DFT results

At the r2SCAN+rVV10 level, the reaction B(CH3)3(g) → B(CH3)2* + CH3* (dissociative adsorption) at the two atoms of one dimer (bare Ge and bare Ge) on otherwise H-covered Ge(001)-2×1 (2.56 nm² cell) shows a B-Ge internuclear distance across the new bond in the optimized product structure of 2.07 Å and a C-Ge internuclear distance across the new bond in the optimized product structure of 1.97 Å.
At the r2SCAN+rVV10 level, the reaction B2H6(g) → BH3* + BH3(g) (dissociative adsorption) at the two atoms of one dimer (bare Ge and bare Ge) on H-terminated Si0.75Ge0.25(001)-(2×1) apart from the reaction site, pseudomorphically strained to Si (−1.0%) (2.36 nm² surface cell) (remark: one random arrangement of the alloy) shows a B-Ge internuclear distance across the new bond in the optimized product structure of 2.12 Å.
According to r2SCAN+rVV10, the reaction BCl3(g) → BCl2* + Cl* (dissociative adsorption; BCl2 goes to the Ge atom and Cl to the Si atom) at neighbouring atoms of two dimers in one row (bare Si and bare Ge) on H/Si(001)-(2×1), H-covered everywhere but the reaction site (2.36 nm² surface cell) has a B-Ge internuclear distance across the new bond in the optimized product structure of 2.05 Å and a Cl-Si internuclear distance across the new bond in the optimized product structure of 2.09 Å.